DFT results

Task: estimate the PBEsol ΔSCF on r2SCAN geometries result for an O atom (bonded to 1 Al at 1.90 Å, 1 Ti at 1.92 Å and 1 Hf at 2.09 Å; bonded to the added Al; 1.5 Å into the amorphous HfO2 from the electrode's outer plane) at Al on N's site (0.7 Å outside the electrode's outer plane) in a stack of TiN(001)/a-HfO2/TiN(001) MIM structure with 5.2 added oxygen atoms per nm² (remark: atoms' shifts narrowly missed their lab check; one small model of the interface; the stack has a lower, rebuilt form; includes a wider rearrangement of the stack; atoms move off their sites; the shift's zero is unsure by a few tenths of an eV).
Answer: O 1s core-level shift (CLS) referenced to the average binding energy 3 to 5.5 Å from the metal in amorphous HfO2 with the defect absent 0.14 eV, O 1s binding energy shift due to initial-state effects, taking as reference the mean line 3 to 5.5 Å from the metal in the defect-free amorphous HfO2 layer 0.62 eV and final-state term of ΔEB(O 1s) relative to the mean EB at 3–5.5 Å from the metal in defect-free amorphous HfO2 -0.48 eV

Q: What does LAK ΔSCF on r2SCAN geometries give for an O atom (neighbours Ga at 1.92 Å (which has 4 O), Zn at 1.99 Å (4 O), In at 2.15 Å (5 O), In at 2.48 Å (6 O); 2.55 Å from the defect) at an O vacancy (charge 0; the missing O was bonded to 2 In, 1 Ga and 1 Zn; nearest metals In at 1.4 Å, Ga at 1.7 Å, Zn at 2.5 Å, In at 2.5 Å and In at 3.7 Å) in amorphous multicomponent oxide with In, Ga and Zn cations in a mole ratio of 3:1:1 (remark: not checked against measurements; a learned potential made the glass)?
A: The O 1s core-level binding energy shift relative to the O average in the defect-free film is 0.27 eV.